Relaxed structures from a DFT study of these cases:
- an N vacancy with added F near the interface of pseudomorphic Al0.25Ga0.75N on GaN(0001)
- an N vacancy near the interface of pseudomorphic Al0.25Ga0.75N on GaN(0001)

They can include metastable forms and reference structures, such as a clean host or a free molecule. Learned potentials proposed many of the starting structures, and made any amorphous part.

A periodic cell (Al20FGa140N159), relaxed in HSE06:
320
Lattice="12.7344 0 0 0 11.0283 0 0 0 25.7721" pbc="T T T"
N 9.549 1.844 0.645
N 3.17 1.83 0.679
N 12.73 1.846 0.72
N 1.59 4.593 0.718
N 4.774 4.576 0.718
N 7.952 4.585 0.719
N 11.149 4.604 0.72
N 3.176 7.343 0.716
N 6.352 7.334 0.679
N 9.539 7.354 0.715
N 12.728 7.357 0.672
N 1.58 10.106 0.716
N 4.754 10.094 0.718
N 11.123 10.111 0.717
N 6.34 1.83 0.772
N 7.938 10.082 0.774
Ga 1.588 0.917 1.348
Ga 7.945 0.907 1.338
Ga 11.138 0.917 1.346
Ga 3.18 3.661 1.344
Ga 9.548 3.684 1.347
Ga 1.578 6.434 1.341
Ga 4.769 6.417 1.34
Ga 7.945 6.43 1.339
Ga 11.138 6.447 1.342
Ga 12.72 9.188 1.339
Ga 4.749 0.904 1.361
Ga 0 3.681 1.357
Ga 6.36 3.663 1.357
Ga 3.167 9.179 1.353
Ga 6.341 9.165 1.359
Ga 9.533 9.186 1.357
N 1.584 0.916 3.303
N 4.759 0.909 3.315
N 7.962 0.92 3.301
N 11.134 0.92 3.297
N 3.176 3.668 3.302
N 6.362 3.674 3.315
N 9.548 3.672 3.298
N 12.729 3.675 3.308
N 1.58 6.431 3.298
N 4.767 6.425 3.3
N 7.951 6.43 3.299
N 11.137 6.434 3.299
N 3.17 9.183 3.307
N 6.35 9.178 3.315
N 9.547 9.185 3.314
N 12.724 9.187 3.297
Ga 3.174 1.834 3.945
Ga 6.361 1.832 3.93
Ga 9.544 1.836 3.942
Ga 12.728 1.836 3.936
Ga 1.588 4.593 3.936
Ga 4.769 4.589 3.938
Ga 7.953 4.593 3.936
Ga 11.138 4.596 3.935
Ga 3.176 7.345 3.935
Ga 6.358 7.342 3.941
Ga 9.542 7.349 3.937
Ga 12.727 7.352 3.937
Ga 1.581 10.105 3.936
Ga 4.762 10.1 3.945
Ga 7.949 10.105 3.929
Ga 11.134 10.107 3.936
N 3.176 1.836 5.899
N 6.362 1.833 5.891
N 9.546 1.837 5.895
N 12.728 1.836 5.892
N 1.587 4.593 5.892
N 4.769 4.591 5.895
N 7.956 4.592 5.893
N 11.137 4.594 5.891
N 3.178 7.348 5.892
N 6.361 7.346 5.897
N 9.545 7.349 5.894
N 12.729 7.351 5.893
N 1.585 10.106 5.893
N 4.767 10.104 5.899
N 7.952 10.106 5.89
N 11.137 10.109 5.893
Ga 1.585 0.916 6.528
Ga 4.77 0.916 6.527
Ga 7.953 0.915 6.524
Ga 11.137 0.917 6.528
Ga 3.178 3.674 6.528
Ga 6.362 3.672 6.525
Ga 9.546 3.675 6.527
Ga 12.729 3.674 6.526
Ga 1.586 6.431 6.526
Ga 4.769 6.429 6.528
Ga 7.954 6.429 6.528
Ga 11.137 6.431 6.526
Ga 3.176 9.186 6.529
Ga 6.362 9.186 6.525
Ga 9.544 9.188 6.524
Ga 12.728 9.188 6.527
N 1.587 0.917 8.483
N 4.772 0.917 8.483
N 7.955 0.917 8.482
N 11.139 0.917 8.483
N 3.179 3.675 8.484
N 6.364 3.674 8.484
N 9.547 3.675 8.483
N 12.73 3.675 8.484
N 1.588 6.431 8.482
N 4.771 6.431 8.483
N 7.955 6.431 8.484
N 11.139 6.431 8.482
N 3.179 9.188 8.487
N 6.363 9.188 8.482
N 9.546 9.189 8.484
N 12.73 9.189 8.482
Ga 3.18 1.836 9.114
Ga 6.364 1.835 9.117
Ga 9.547 1.836 9.114
Ga 12.731 1.835 9.117
Ga 1.589 4.595 9.117
Ga 4.771 4.594 9.117
Ga 7.956 4.594 9.117
Ga 11.138 4.595 9.117
Ga 3.179 7.348 9.118
Ga 9.547 7.35 9.116
Ga 6.363 7.35 9.114
Ga 12.731 7.35 9.114
Ga 1.586 10.108 9.117
Ga 4.773 10.108 9.117
Ga 7.954 10.108 9.116
Ga 11.139 10.108 9.117
N 3.182 1.837 11.069
N 6.366 1.834 11.074
N 9.549 1.837 11.069
N 12.733 1.835 11.074
N 1.593 4.596 11.073
N 4.771 4.596 11.074
N 7.959 4.595 11.074
N 11.138 4.596 11.074
N 3.181 7.348 11.075
N 9.549 7.349 11.073
N 6.365 7.352 11.069
N 12.733 7.351 11.068
N 1.587 10.11 11.074
N 4.776 10.109 11.075
N 7.954 10.11 11.074
N 11.143 10.11 11.074
Ga 1.593 0.919 11.709
Ga 4.772 0.919 11.709
Ga 7.959 0.919 11.71
Ga 11.139 0.92 11.709
Ga -0.001 3.676 11.697
Ga 3.182 3.673 11.709
Ga 6.365 3.675 11.698
Ga 9.549 3.673 11.709
Ga 1.588 6.434 11.711
Ga 4.775 6.433 11.71
Ga 7.955 6.434 11.708
Ga 11.143 6.435 11.709
Ga 3.181 9.189 11.698
Ga 6.365 9.187 11.71
Ga 9.548 9.189 11.697
Ga 12.733 9.187 11.709
N 0.002 3.678 13.644
N 6.366 3.676 13.646
N 3.182 9.189 13.646
N 9.549 9.19 13.646
N 1.623 0.936 13.668
N 4.745 0.936 13.671
N 7.989 0.937 13.672
N 11.113 0.937 13.671
N 3.183 3.642 13.669
N 9.552 3.643 13.671
N 1.561 6.451 13.671
N 4.805 6.451 13.67
N 7.928 6.452 13.668
N 11.173 6.453 13.669
N 0.001 9.155 13.669
N 6.367 9.155 13.672
Ga 0.003 1.842 14.28
Al 3.183 1.839 14.27
Ga 6.367 1.84 14.284
Al 9.552 1.839 14.271
Ga 1.591 4.595 14.286
Ga 4.776 4.595 14.284
Ga 7.956 4.597 14.28
Ga 11.147 4.598 14.281
Al 0.001 7.353 14.273
Ga 3.183 7.354 14.287
Al 6.367 7.351 14.271
Ga 9.55 7.353 14.284
Ga 1.593 10.108 14.285
Ga 4.772 10.107 14.283
Ga 7.96 10.108 14.285
Ga 11.142 10.107 14.28
N 3.185 1.841 16.164
N 9.555 1.841 16.169
N 0.007 1.878 16.234
N 6.369 1.874 16.244
N 1.566 4.58 16.242
N 4.806 4.578 16.24
N 7.928 4.583 16.235
N 11.18 4.585 16.236
N 6.367 7.349 16.167
N 0.002 7.355 16.168
N 3.185 7.387 16.244
N 9.551 7.387 16.24
N 1.623 10.093 16.242
N 4.743 10.09 16.239
N 7.989 10.092 16.245
N 11.114 10.089 16.234
Ga 1.602 0.924 16.842
Ga 4.765 0.92 16.835
Ga 7.968 0.924 16.838
Ga 11.149 0.92 16.825
Al 0.004 3.68 16.837
Ga 3.187 3.67 16.846
Al 6.369 3.682 16.834
Ga 9.555 3.683 16.826
Ga 1.586 6.439 16.848
Ga 4.782 6.435 16.848
Ga 7.953 6.439 16.848
Ga 11.152 6.443 16.846
Ga 0.001 9.184 16.846
Al 3.182 9.189 16.842
Ga 6.362 9.178 16.837
Al 9.555 9.189 16.834
N 0.006 3.682 18.729
N 6.372 3.683 18.726
N 3.181 9.187 18.734
N 9.556 9.189 18.727
N 1.631 0.938 18.798
N 4.739 0.933 18.791
N 8 0.942 18.81
N 11.135 0.934 18.775
N 3.19 3.64 18.803
N 9.56 3.665 18.777
N 4.808 6.446 18.806
N 1.56 6.454 18.804
N 7.929 6.453 18.807
N 11.176 6.464 18.804
N 6.36 9.145 18.794
N 12.733 9.158 18.804
Al 9.594 1.865 19.332
Al 3.185 1.839 19.404
Ga 0.013 1.852 19.4
Ga 6.348 1.856 19.368
Ga 1.592 4.595 19.409
Ga 4.788 4.588 19.419
Ga 7.957 4.591 19.411
Ga 11.161 4.606 19.402
Al 6.365 7.345 19.41
Al 0.003 7.36 19.409
Ga 3.185 7.357 19.412
Ga 9.551 7.364 19.419
Ga 1.598 10.107 19.409
Ga 4.764 10.101 19.407
Ga 7.962 10.081 19.369
Ga 11.135 10.11 19.409
N 9.616 1.879 21.2
N 3.192 1.836 21.289
N 6.364 1.862 21.341
N 6.366 7.343 21.295
N 0.002 7.365 21.298
N 7.974 10.091 21.345
N 0.018 1.89 21.357
N 1.573 4.581 21.366
N 4.827 4.555 21.379
N 7.933 4.564 21.374
N 11.193 4.603 21.36
N 3.188 7.379 21.369
N 9.539 7.41 21.381
N 1.618 10.092 21.366
N 4.732 10.08 21.359
N 11.094 10.104 21.372
Ga 8.004 0.944 21.648
Ga 1.609 0.926 21.97
Ga 4.758 0.904 21.981
Ga 11.159 0.941 21.956
Al 6.383 3.644 22.005
Al 0.012 3.691 21.972
Ga 3.191 3.66 21.977
Ga 9.579 3.689 21.96
Ga 1.582 6.441 21.975
Ga 4.786 6.419 21.982
Ga 7.946 6.432 21.982
Ga 11.148 6.464 21.975
Al 3.172 9.179 21.975
Ga 6.343 9.168 21.986
Al 9.527 9.215 22.003
Ga 12.723 9.193 21.977
F 8.591 1.377 23.483
N 1.626 0.933 23.925
N 4.647 0.892 23.917
N 11.188 0.962 23.92
N 6.405 3.537 23.897
N 3.181 3.619 23.932
N 0.011 3.7 23.869
N 9.625 3.733 23.925
N 4.797 6.383 23.936
N 7.909 6.429 23.936
N 1.541 6.455 23.931
N 11.161 6.522 23.929
N 6.274 9.06 23.921
N 3.139 9.156 23.865
N 12.699 9.172 23.931
N 9.443 9.281 23.893
Ga 0.053 1.862 24.538
Ga 4.811 4.513 24.537
Ga 1.602 4.6 24.536
Ga 7.954 4.557 24.537
Ga 11.188 4.68 24.539
Ga 3.181 7.327 24.534
Ga 9.502 7.412 24.533
Al 12.727 7.381 24.544
Ga 1.573 10.104 24.533
Ga 4.721 10.069 24.529
Ga 11.088 10.127 24.536
Ga 6.366 1.576 24.585
Al 3.164 1.827 24.55
Al 9.799 2.001 24.572
Al 6.339 7.302 24.55
Ga 7.729 10.225 24.582
